DFT results

GaSc2InN4 [P4/mmm] by PBEsol => volume per atom 11.3 Å3/atom
MgZn$_3$O$_4$ [No. 8], (001) biaxial strain, ε$_∥$ = +4.5%, ε$_⊥$ = 0 by rigid-ion Morse (force field) => elastic strain energy 40.54 meV/atom, mean in-plane stress (negative in compression) 11.07 GPa
Mg$_5$Zn [No. 10] by PET-OMat-S (machine-learned potential) => volume per atom 21.2 Å3/atom
MoCo$_2$Ni [No. 25] by PBE => density ρ 9.479 g/cm^3, mean nearest-neighbour (NN) spacing 2.463 Å, lattice parameter along the a axis 2.586 Å, b lattice parameter 3.618 Å, cell length c 5.102 Å, Mo-site bond length averaged over the 12 nearest neighbours 2.588 Å
FeCo$_2$Ni [No. 123] by PBE => density of states within about 0.2 eV of the Fermi energy 0.886 states/eV per atom, mean magnitude of the group velocity on the Fermi surface 3.136 10⁵ m/s, spin polarization near E$_F$ -60.98 %, highest spin magnetic moment among all atomic sites 2.659 Bohr magnetons
Ga$_2$Al$_2$SiO$_8$ [No. 12], ε$_{biax}$ = -1.6% in the (001) plane by PBE => lattice parameter along the a axis 11.94 Å, b lattice parameter 2.873 Å, cell length c 9.310 Å, density ρ 4.469 g/cm^3, mean nearest-neighbour (NN) spacing 1.827 Å, d$_{min}$(Al–first shell) 1.864 Å
In3NPAs [P3m1] by HSE03 => calculated E$_g$ 0.00 eV
Re3Fe3Pt2 [Amm2], -3% uniaxial strain along [001] by PET-OMat-S (machine-learned potential) => volume per atom 13.4 Å3/atom
Ba$_3$Zr$_2$O$_7$ [No. 139] by optB88-vdW => electron effective mass 0.52 m_e
fluorite-type CoSi2 [Fm-3m], -1% biaxial strain in the (001) plane by rSCAN => density of states within about 0.2 eV of the Fermi energy 0.322 states/eV per atom, mean magnitude of the group velocity on the Fermi surface 7.910 10⁵ m/s
Zr$_3$Ge$_3$N$_8$ [No. 146] by HSE06@PBE => calculated E$_g$ 2.25 eV
PdZnAl$_6$ [No. 47] by PBEsol => lattice parameter along the a axis 2.860 Å, b lattice parameter 5.595 Å, cell length c 7.704 Å, density ρ 4.494 g/cm^3, mean nearest-neighbour (NN) spacing 2.713 Å, d$_{min}$(Pd–first shell) 2.682 Å